First-principles data

compound  symmetry  functional  d ln μ/d ln V of the magnetic moment μ  modulus of hydrostatic compression [GPa]  experiment
epsilon-Fe2N  -  DFT (r2SCAN)  0.91  169  Fe2N (ζ, Pbcn): bulk modulus = 162 GPa
Sc8Fe2Au  C2/m, #12  DFT (r2SCAN)  1.98  65.2  -
CoPd3  Imm2, #44  DFT (r2SCAN)  -0.09  169  -
V6FeNi  Pm-3, #200  DFT (r2SCAN)  7.20  198  -
Fe4Ir  I4/m, #87  DFT (r2SCAN)  0.54  203  -
VAu5  Cmmm, #65  DFT (r2SCAN)  0.49  146  -
Sr2NiTeO6  Fm-3m, #225  r2SCAN+U  0.03  146  -
Sr2NiTaO6  I4/m, #87  r2SCAN+U  2.35  160  -